HSE06@PBE predicts that ferruccite (NaBF₄) (+1.2% [001] uniaxial strain) has a calculated direct gap Eg,dir of 10.54 eV.